Q: What does LAK on r²SCAN geometries give for an O atom (neighbours Ga at 1.85 Å (which has 4 O), Ga at 1.90 Å (4 O), Zn at 2.19 Å (5 O), Ga at 2.26 Å (5 O); 3.11 Å from the defect) at an O vacancy with one H 3.9 Å away (charge -1; as H on metal; the missing O was bonded to 1 Ga and 3 Zn; the metals nearest to the vacant site are Ga at 1.6 Å, Zn at 1.6 Å, Ga at 2.0 Å, Ga at 3.2 Å and Ga at 3.3 Å) in amorphous In-Ga-Zn oxide (In:Ga:Zn = 1:3:2) (remark: such values missed their lab check; a learned potential made the glass; it may ionize in a larger cell; metals trap two of the electrons, and in HSE06 such forms are almost never as stable as charge +1)?
A: The NQCC C_Q for ¹⁷O is 4.23 MHz and the ηQ is 0.76.